Simulation summary

tetragonal BaMn₂Ge₂ (barium manganese germanide) [#139]
functional: DFT-r2SCAN
plasma energy: 0.88 eV
√⟨v_F²⟩: 2.01 ×10⁵ m/s
product of resistivity and mean free path: 136 ×10⁻¹⁶ Ω m²
minimum plasma frequency: 0.76 eV
largest principal plasma frequency: 0.93 eV
product of bulk resistivity and mean free path (ρ0λ) along the optimal axis: 121 ×10⁻¹⁶ Ω m²

Ti2V2Mo3 [C2/m]
functional: DFT-r2SCAN
plasma energy: 3.64 eV
√⟨v_F²⟩: 2.90 ×10⁵ m/s
product of resistivity and mean free path: 11.9 ×10⁻¹⁶ Ω m²
minimum plasma frequency: 2.92 eV
largest principal plasma frequency: 4.46 eV
product of bulk resistivity and mean free path (ρ0λ) along the optimal axis: 8.03 ×10⁻¹⁶ Ω m²

tetragonal I1 O6 Sc2 [#136]
functional: DFT-r2SCAN
plasma energy: 1.84 eV
√⟨v_F²⟩: 2.18 ×10⁵ m/s
product of resistivity and mean free path: 33.3 ×10⁻¹⁶ Ω m²
minimum plasma frequency: 1.32 eV
largest principal plasma frequency: 2.05 eV
product of bulk resistivity and mean free path (ρ0λ) along the optimal axis: 27.9 ×10⁻¹⁶ Ω m²

V6PtSi [Pm-3]
functional: DFT-r2SCAN
plasma energy: 2.60 eV
√⟨v_F²⟩: 1.55 ×10⁵ m/s
product of resistivity and mean free path: 12.9 ×10⁻¹⁶ Ω m²

orthorhombic intermetallic TiCuIn [#63]
functional: DFT-r2SCAN
plasma energy: 2.59 eV
√⟨v_F²⟩: 3.00 ×10⁵ m/s
product of resistivity and mean free path: 24.0 ×10⁻¹⁶ Ω m²
minimum plasma frequency: 1.97 eV
largest principal plasma frequency: 3.30 eV
product of bulk resistivity and mean free path (ρ0λ) along the optimal axis: 15.7 ×10⁻¹⁶ Ω m²

tetragonal intermetallic MgV₂Pt₉ [#123]
functional: DFT-r2SCAN
plasma energy: 3.84 eV
√⟨v_F²⟩: 3.43 ×10⁵ m/s
product of resistivity and mean free path: 12.7 ×10⁻¹⁶ Ω m²
minimum plasma frequency: 2.61 eV
largest principal plasma frequency: 4.32 eV
product of bulk resistivity and mean free path (ρ0λ) along the optimal axis: 10.3 ×10⁻¹⁶ Ω m²

monoclinic intermetallic Ca₈ZnSn₂ [#12]
functional: DFT-r2SCAN
plasma energy: 1.89 eV
√⟨v_F²⟩: 3.26 ×10⁵ m/s
product of resistivity and mean free path: 49.6 ×10⁻¹⁶ Ω m²
minimum plasma frequency: 1.53 eV
largest principal plasma frequency: 2.35 eV
product of bulk resistivity and mean free path (ρ0λ) along the optimal axis: 35.0 ×10⁻¹⁶ Ω m²

rhombohedral ordered CaGa₀.₅Al₁.₅ [#166]
functional: DFT-r2SCAN
plasma energy: 6.08 eV
√⟨v_F²⟩: 8.57 ×10⁵ m/s
product of resistivity and mean free path: 11.8 ×10⁻¹⁶ Ω m²
minimum plasma frequency: 6.02 eV
largest principal plasma frequency: 6.18 eV
product of bulk resistivity and mean free path (ρ0λ) along the optimal axis: 11.6 ×10⁻¹⁶ Ω m²

L21 Pd₂HfSn
functional: DFT-r2SCAN
plasma energy: 4.36 eV
√⟨v_F²⟩: 5.95 ×10⁵ m/s
product of resistivity and mean free path: 15.6 ×10⁻¹⁶ Ω m²

tetragonal intermetallic YGa₂Al₂ [#139]
functional: DFT-r2SCAN
plasma energy: 5.73 eV
√⟨v_F²⟩: 7.65 ×10⁵ m/s
product of resistivity and mean free path: 12.3 ×10⁻¹⁶ Ω m²
minimum plasma frequency: 5.33 eV
largest principal plasma frequency: 6.46 eV
product of bulk resistivity and mean free path (ρ0λ) along the optimal axis: 9.98 ×10⁻¹⁶ Ω m²

CaLa3Mg2 [P4/mmm]
functional: DFT-r2SCAN
plasma energy: 2.18 eV
√⟨v_F²⟩: 3.16 ×10⁵ m/s
product of resistivity and mean free path: 36.0 ×10⁻¹⁶ Ω m²
minimum plasma frequency: 0.85 eV
largest principal plasma frequency: 2.60 eV
product of bulk resistivity and mean free path (ρ0λ) along the optimal axis: 26.0 ×10⁻¹⁶ Ω m²

orthorhombic GdOsB₄ (gadolinium osmium boride) [#55]
functional: DFT-r2SCAN
plasma energy: 2.76 eV
√⟨v_F²⟩: 4.65 ×10⁵ m/s
product of resistivity and mean free path: 31.8 ×10⁻¹⁶ Ω m²
minimum plasma frequency: 2.48 eV
largest principal plasma frequency: 2.90 eV
product of bulk resistivity and mean free path (ρ0λ) along the optimal axis: 27.8 ×10⁻¹⁶ Ω m²

cubic La6 Mg2 N1 O1 [#225]
functional: r2SCAN+rVV10
plasma energy: 4.04 eV
√⟨v_F²⟩: 4.75 ×10⁵ m/s
product of resistivity and mean free path: 14.8 ×10⁻¹⁶ Ω m²

Ca4C3S [P1]
functional: DFT-r2SCAN
plasma energy: 0.26 eV
√⟨v_F²⟩: 1.57 ×10⁵ m/s
minimum plasma frequency: 0.13 eV
largest principal plasma frequency: 0.39 eV
product of bulk resistivity and mean free path (ρ0λ) along the optimal axis: 601 ×10⁻¹⁶ Ω m²

tetragonal intermetallic La₂Au₃InGa₄ [#115]
functional: DFT-r2SCAN
plasma energy: 4.73 eV
√⟨v_F²⟩: 7.12 ×10⁵ m/s
product of resistivity and mean free path: 16.4 ×10⁻¹⁶ Ω m²
minimum plasma frequency: 3.35 eV
largest principal plasma frequency: 5.28 eV
product of bulk resistivity and mean free path (ρ0λ) along the optimal axis: 13.2 ×10⁻¹⁶ Ω m²

monoclinic P1 Sc6 Se5 [#12]
functional: DFT-r2SCAN
plasma energy: 2.60 eV
√⟨v_F²⟩: 3.33 ×10⁵ m/s
product of resistivity and mean free path: 26.2 ×10⁻¹⁶ Ω m²
minimum plasma frequency: 2.03 eV
largest principal plasma frequency: 3.09 eV
product of bulk resistivity and mean free path (ρ0λ) along the optimal axis: 19.5 ×10⁻¹⁶ Ω m²

hexagonal intermetallic Sc₂VFe₃ [#194]
functional: DFT-r2SCAN
plasma energy: 2.95 eV
√⟨v_F²⟩: 2.58 ×10⁵ m/s
product of resistivity and mean free path: 17.1 ×10⁻¹⁶ Ω m²
minimum plasma frequency: 2.56 eV
largest principal plasma frequency: 3.59 eV
product of bulk resistivity and mean free path (ρ0λ) along the optimal axis: 11.9 ×10⁻¹⁶ Ω m²

cubic intermetallic PdPtAuIn [#216]
functional: DFT-r2SCAN
plasma energy: 7.16 eV
√⟨v_F²⟩: 9.51 ×10⁵ m/s
product of resistivity and mean free path: 9.29 ×10⁻¹⁶ Ω m²

monoclinic Y₆AgSe₅ (yttrium silver selenide) [#12]
functional: DFT-r2SCAN
plasma energy: 2.46 eV
√⟨v_F²⟩: 3.82 ×10⁵ m/s
product of resistivity and mean free path: 33.8 ×10⁻¹⁶ Ω m²
minimum plasma frequency: 2.19 eV
largest principal plasma frequency: 2.66 eV
product of bulk resistivity and mean free path (ρ0λ) along the optimal axis: 28.8 ×10⁻¹⁶ Ω m²

monoclinic Ba₂CeYO₆ (barium cerium yttrium oxide) [#14]
functional: DFT-r2SCAN
plasma energy: 1.80 eV
√⟨v_F²⟩: 1.99 ×10⁵ m/s
product of resistivity and mean free path: 32.5 ×10⁻¹⁶ Ω m²
minimum plasma frequency: 1.77 eV
largest principal plasma frequency: 1.83 eV
product of bulk resistivity and mean free path (ρ0λ) along the optimal axis: 31.7 ×10⁻¹⁶ Ω m²

cubic Hf₄Ir₇Ge₆ (hafnium iridium germanide) [#229]
functional: DFT-r2SCAN
plasma energy: 2.45 eV
√⟨v_F²⟩: 4.37 ×10⁵ m/s
product of resistivity and mean free path: 36.6 ×10⁻¹⁶ Ω m²

hexagonal Hf₅CuSb₃ (hafnium copper antimonide) [#193]
functional: DFT-r2SCAN
plasma energy: 3.13 eV
√⟨v_F²⟩: 4.26 ×10⁵ m/s
product of resistivity and mean free path: 22.5 ×10⁻¹⁶ Ω m²
minimum plasma frequency: 2.44 eV
largest principal plasma frequency: 4.18 eV
product of bulk resistivity and mean free path (ρ0λ) along the optimal axis: 12.9 ×10⁻¹⁶ Ω m²

monoclinic C1 Sc20 Si12 [#10]
functional: DFT-r2SCAN
plasma energy: 1.59 eV
√⟨v_F²⟩: 1.82 ×10⁵ m/s
product of resistivity and mean free path: 37.8 ×10⁻¹⁶ Ω m²
minimum plasma frequency: 1.37 eV
largest principal plasma frequency: 1.80 eV
product of bulk resistivity and mean free path (ρ0λ) along the optimal axis: 27.6 ×10⁻¹⁶ Ω m²

Zr4GaSnN2 [P-6m2]
functional: DFT-r2SCAN
plasma energy: 4.48 eV
√⟨v_F²⟩: 5.51 ×10⁵ m/s
product of resistivity and mean free path: 14.4 ×10⁻¹⁶ Ω m²
minimum plasma frequency: 3.06 eV
largest principal plasma frequency: 5.04 eV
product of bulk resistivity and mean free path (ρ0λ) along the optimal axis: 12.1 ×10⁻¹⁶ Ω m²

orthorhombic intermetallic LaNi₆Al₆ [#71]
functional: DFT-r2SCAN
plasma energy: 3.50 eV
√⟨v_F²⟩: 3.42 ×10⁵ m/s
product of resistivity and mean free path: 15.0 ×10⁻¹⁶ Ω m²
minimum plasma frequency: 2.68 eV
largest principal plasma frequency: 4.72 eV
product of bulk resistivity and mean free path (ρ0λ) along the optimal axis: 9.49 ×10⁻¹⁶ Ω m²

CaIr2Zn5 [Immm]
functional: DFT-r2SCAN
plasma energy: 4.81 eV
√⟨v_F²⟩: 6.87 ×10⁵ m/s
product of resistivity and mean free path: 15.5 ×10⁻¹⁶ Ω m²
minimum plasma frequency: 4.74 eV
largest principal plasma frequency: 4.94 eV
product of bulk resistivity and mean free path (ρ0λ) along the optimal axis: 15.3 ×10⁻¹⁶ Ω m²

monoclinic intermetallic Ba₂PdAu [#11]
functional: DFT-r2SCAN
plasma energy: 3.64 eV
√⟨v_F²⟩: 5.27 ×10⁵ m/s
product of resistivity and mean free path: 20.7 ×10⁻¹⁶ Ω m²
minimum plasma frequency: 3.17 eV
largest principal plasma frequency: 4.07 eV
product of bulk resistivity and mean free path (ρ0λ) along the optimal axis: 17.7 ×10⁻¹⁶ Ω m²

monoclinic P2 Sb1 [#12]
functional: r2SCAN+rVV10
plasma energy: 3.66 eV
√⟨v_F²⟩: 11.9 ×10⁵ m/s
product of resistivity and mean free path: 44.4 ×10⁻¹⁶ Ω m²
minimum plasma frequency: 0.37 eV
largest principal plasma frequency: 6.31 eV
product of bulk resistivity and mean free path (ρ0λ) along the optimal axis: 15.0 ×10⁻¹⁶ Ω m²

tetragonal Sr₂CoMnO₆ (strontium cobalt manganese oxide) [#139]
functional: r2SCAN+U
plasma energy: 2.95 eV
√⟨v_F²⟩: 2.87 ×10⁵ m/s
product of resistivity and mean free path: 18.7 ×10⁻¹⁶ Ω m²
minimum plasma frequency: 2.88 eV
largest principal plasma frequency: 2.98 eV
product of bulk resistivity and mean free path (ρ0λ) along the optimal axis: 17.7 ×10⁻¹⁶ Ω m²

orthorhombic intermetallic Mg₃Au₂Zn₂ [#65]
functional: DFT-r2SCAN
plasma energy: 7.22 eV
√⟨v_F²⟩: 11.1 ×10⁵ m/s
product of resistivity and mean free path: 11.1 ×10⁻¹⁶ Ω m²
minimum plasma frequency: 5.98 eV
largest principal plasma frequency: 8.09 eV
product of bulk resistivity and mean free path (ρ0λ) along the optimal axis: 9.29 ×10⁻¹⁶ Ω m²

tetragonal intermetallic CuAl₃ [#86]
functional: DFT-r2SCAN
plasma energy: 5.91 eV
√⟨v_F²⟩: 8.23 ×10⁵ m/s
product of resistivity and mean free path: 12.6 ×10⁻¹⁶ Ω m²
minimum plasma frequency: 5.33 eV
largest principal plasma frequency: 6.18 eV
product of bulk resistivity and mean free path (ρ0λ) along the optimal axis: 11.7 ×10⁻¹⁶ Ω m²

monoclinic intermetallic Ba₃Bi [#11]
functional: r2SCAN+rVV10
plasma energy: 1.20 eV
√⟨v_F²⟩: 3.09 ×10⁵ m/s
product of resistivity and mean free path: 112 ×10⁻¹⁶ Ω m²
minimum plasma frequency: 0.69 eV
largest principal plasma frequency: 1.68 eV
product of bulk resistivity and mean free path (ρ0λ) along the optimal axis: 57.3 ×10⁻¹⁶ Ω m²